Calculations on the (112̄0) surface of HgMg₂Te₄Zn (R3m) (d_slab = 6.9 Å) with GGA-PBE yield an E_vac − E_VBM of 5.35 eV.